Simulation summary

Formula	Space group	Case	Functional	Remark	Result
WNiCuAl	P4mm	same cell size and shape as TiNiCuAl	LAK	-	density of states within about 0.2 eV of the Fermi level 0.550 states/eV per atom; mean Fermi velocity 4.694 10⁵ m/s
InGa3PSb3	R3m	-	r²SCAN	doubtful: it includes the strain energy of another functional's geometry	formation energy -0.23 eV per atom
PbZnSe2	-	two-dimensional crystal, in-plane ε_xx = ε_yy = +4.5%	PET-OMat-S+D3(BJ) (machine-learned potential)	-	energy relative to the unstrained cell 31.07 meV/atom; mean in-plane stress, positive in tension 2.867 N/m
Zn2SeTe	R3m	uniaxial strain ∥ [0001]: -2%	CHGNet 0.3.0 (machine-learned potential)	without LO-TO splitting	highest zone-center phonon frequency 168 cm⁻¹
Ti2TaWCo8	R3m	(0001) plane strained biaxially by -1%	GGA-PBE	-	lattice constant a 4.654 Å; lattice constant c 23.20 Å; density 10.67 g/cm³; mean distance to the nearest neighbour 2.452 Å; shortest distance from Ta to its first shell of neighbours 2.697 Å; longest distance from Ta to its first shell of neighbours 2.910 Å
GaAl2PAs2	I-4m2	(001) plane strained biaxially by +1%	PBE+D3(BJ)	-	energy relative to the unstrained cell 1.535 meV/atom; mean in-plane stress, positive in tension 1.123 GPa
GaAlO3	R3c	-	GGA-PBEsol	-	mean electron effective mass 0.33 electron masses
tetragonal lead titanate	-	-	GW (G0W0 from PBE)	-	calculated smallest direct gap 3.809 eV
Ge2As2Te5	P-3m1	-	LDA	doubtful: the gap is so narrow that the bands may be inverted	hole mass (harmonic mean over directions) 0.052 m_e
LiCaSb	P4/nmm	-	WC	-	lowest optical phonon at the zone centre (negative if imaginary) 79.22 cm⁻¹
Ti5C2N3	I4/mmm	-	GGA-PBEsol	-	density of states within about 0.2 eV of the Fermi level 0.355 states/eV per atom
CeIrAs	P63/mmc	-	GGA-PBEsol	-	elastic constant C44 38.42 GPa; Poisson's ratio (Hill average) 0.419
MgCdGe2P4	I-4	+1.2% biaxial strain in the (001) plane	GGA-PBEsol	-	hole mass (harmonic mean over directions) 0.237 m_e; energy relative to the unstrained cell 1.613 meV/atom; mean in-plane stress, positive in tension 1.001 GPa
beta-cobalt	-	-	GGA-PBEsol	doubtful	density of states within about 0.4 eV of the Fermi level 2.179 states/eV per atom
HfVSiGe	Pmm2	on the lattice of TiVSiGe	GGA-PBEsol	-	density of states within about 0.2 eV of the Fermi level 0.595 states/eV per atom
CrVO3	R3c	-	GGA-PBEsol	-	lattice constant a 4.818 Å; lattice constant c 13.94 Å; density 5.367 g/cm³; mean distance to the nearest neighbour 1.937 Å